BaO4Sr (Cmmm) by r2SCAN => E_mix (ref. BaO2 and SrO2, both I4/mmm) 33.21 meV/atom